Computed values

EtCpH adsorbed on Ru(10-15), EtCpH: 1-ethylcyclopentadiene / rev-vdW-DF2 / minimum bond length from adsorbed-species hydrogen to surface ruthenium: 1.99 angstrom / minimum bond length from adsorbed-species carbon to surface ruthenium: 2.15 angstrom / longest C-C bond length in the adsorbate: 1.53 angstrom